| compound | case | functional | remark | result |
|---|---|---|---|---|
| aqueous [Fe(CH2N4)(OH)(H2O)4]²⁺ | octahedral, sextet, ligand bound by 1 ring N, protonated at ring N; ligand, in any protonation state: tetrazolate | ωB97M-V/SMD//B3LYP-D4 with no outer waters | - | HOMO energy -11.263 eV; LUMO energy (may be a diffuse state) -1.604 eV; continuum solvation energy -884.5 kJ/mol; dipole moment (about the center of mass) 8.58 D |
| OH-terminated amorphous SiO2 (4.1 OH nm⁻²) | reaction O-H* + WCl5 → O-WCl4* + HCl, simulation cell cross-section 1.45 nm² | HSE06-D3(BJ)//r²SCAN+rVV10 | not checked against measurements; one patch of a glass that a learned potential made; the slab has a lower form | reaction energy (from the separated reactants to the adsorbed products) -0.64 eV; reaction energy (from the separated reactants to the separated products) -0.64 eV; reaction energy (from the separated reactants to the separated products, with the surface annealed) -0.77 eV; desorption energy of the gaseous product 0.00 eV |